Calculated properties

ordered Si₀.₄Ge₀.₆ (R-3m) / HSE06 (remark: doubtful: it includes the strain energy of another functional's geometry) / ΔH_f 0.01 eV/atom
K₆Hg₃O (C2/m) / HSE06 / ΔH_f -0.41 eV/atom
Al₇P₂As₃Bi₂ (R3m) / optB88-vdW (remark: doubtful: it includes the strain energy of another functional's geometry) / ΔH_f -0.39 eV/atom
Sn₂Si₂CGe₃ (Pmm2) / PET-OMat-S (machine-learned potential) / ΔH_f 0.34 eV/atom